Computed values

an O vacancy with added H near the interface of amorphous HfO2 on amorphous InGaZnO4 (1.1 Å into the amorphous HfO2 from interface 1) was studied in HISS (remark: one site in one model; a nearby site is lower; a lower state of another sort isn't counted; a lower structure may be missing; the passivant doesn't stay bonded at the defect; includes a wider rearrangement of the stack; not checked against measurements), where its ΔE_pass relative to H2 molecules, E_F at mid-gap of a-InGaZnO4 (negative = exothermic) equals -4.75 eV.

Within r2SCAN, a Zn atom (bonded to 4 O at 1.93 to 1.97 Å) in amorphous In-Zn mixed oxide with a molar In-to-Zn ratio of 1:3 (pristine structure from quench run 1) (remark: such values missed their lab check; a learned potential made the glass) is found to have a C_Q (e²qQ/h) of ⁶⁷Zn of -11.6 MHz and an asymmetry parameter η of the electric field gradient tensor of 0.49.

Within r2SCAN, a Zn atom (bonded to 4 O; 3.42 Å from the defect) at interstitial H (charge -1; as H on metal; nearest metals Ga at 1.6 Å, Zn at 1.8 Å, Zn at 2.8 Å, Ga at 2.9 Å and Ga at 2.9 Å) in amorphous Ga-Zn mixed oxide with a molar Ga-to-Zn ratio of 1:2 (remark: not checked against measurements; a learned potential made the glass; usually not the lowest form at this charge; without the cell's charged background, about 0.2 eV higher per unit of positive charge; with the core hole its sign may differ) is found to have an initial-state contribution to the Zn 1s binding energy shift from the average over Zn atoms in the defect-free film of -0.40 eV and an initial-state Zn 1s core-level binding energy shift relative to the same atom in the defect-free structure of -0.02 eV.

Within PBE0-D3(BJ)/SMD//B3LYP-D4, Si–Ge hydrolysis (cluster: Si(GeH3)2F-GeH3, model for: SiGe, reagent and solvent: water) (associative mechanism, in pure water, 3 extra water molecules treated explicitly) (remark: this method missed its lab check; ωB97M-V's barriers for Ge and SiGe are far above those from measured etch rates) is found to have a Δ‡G at 25 °C (greatest increase from the reactants or any preceding local minimum) of 83.3 kJ mol⁻¹ and a base-10 logarithm of the per-bond Eyring rate (s⁻¹) in neat water at 25 °C of -1.8.

Within r2SCAN+rVV10//rev-vdW-DF2, Mo(PF3)6* → Mo(PF3)5* + PF3* on the Si-terminated (10-11) surface of hexagonal MoSi2 (remark: this method puts whole depositions too far uphill) is found to have a ΔE_rxn (species adsorbed separately) of -0.80 eV.

Within PBEsol, a nitrogen interstitial defect in fcc nickel (at the global minimum of its migration energy profile) (remark: the same calculation in RPBE missed its lab check) is found to have an isotropic elastic dipole (positive for lattice expansion) of 10.8 eV.

Sb-substituted NbSi2(10-12) (Si-terminated, one Si → Sb, site depth 0.4 Å) was studied in r2SCAN+rVV10 on rescaled rev-vdW-DF2 geometries (remark: the same calculation in rev-vdW-DF2 missed its lab check on pure metals), where its ΔE_sub (Sb from SbH3(g) − 3/2 H2(g), Si to Si(s)) equals -2.14 eV and its energy of the impurity at this site relative to the same kind of site 4.1 Å deep (negative means more stable here) equals -2.14 eV.

Within HSE06-D3//r2SCAN+rVV10, acetic acid adsorbed on dried amorphous SiO2, with strained, exposed Si and 1.4 free OH per nm² (coverage 0.69 per nm², reacted: split into C2H3O2 (on Si) and H (on O), 1 O-H bond opened) (remark: the same calculation in r2SCAN+rVV10 missed its lab check; one small patch, and a learned potential made the glass; the surface is metastable, as it has a lower form; other products may be lower) is found to have a reactive adsorption energy from the gas (negative if exothermic) of -2.33 eV.

Mg on Ga's site at the As core of the 30° Shockley partial in GaAs in F-43m (Burgers vector 1/6⟨112⟩, line along ⟨110⟩, glide plane (111), core structure: glide set, with its core atoms paired along the line, one defect per 16.0 Å of line) was studied in r2SCAN, where its nearest-neighbour distance of Mg in the bulk, charge state -1 equals 2.54 Å and its Löwdin atomic charge on Mg in the bulk (q = -1) equals 1.43 e.

ZnO (wurtzite), Mg content 50% of cation sites (stress-free, Zn24Mg24O48 SQS supercell, one configuration) was studied in HSE06 (remark: not checked against measurements), where its square of the thickness-mode electromechanical coupling factor k_t equals 13.7 %.

A neutral O atom on C's site in (000-1) face of 4H-SiC terminated by hydrogen (in-plane supercell area of 0.98 nm²) was studied in RPBE//r2SCAN+rVV10 (remark: r2SCAN+rVV10 missed its lab check; includes a rearrangement of the surface), where its segregation energy from the fifth atomic layer to the third atomic layer (negative if favourable) equals 0.13 eV.

the transition state in the aqueous cleavage of the Ge-H bond of GeH(GeH3)2-H (a cluster model of germanium) by F⁻ (1 further explicit water, etchant at 1 mol/L, direct path with no adduct; at this point: Ge-F forms, Ge-H breaks and H transfer) was studied in B3LYP-D4/C-PCM, where its germanium–hydrogen separation along the bond to the leaving group equals 2.291 Å, its magnitude of the unstable-mode frequency equals 328 cm-1, its d(Ge–F) of the forming bond equals 1.871 Å and its angle of the bond being formed to the leaving-group bond equals 175 °.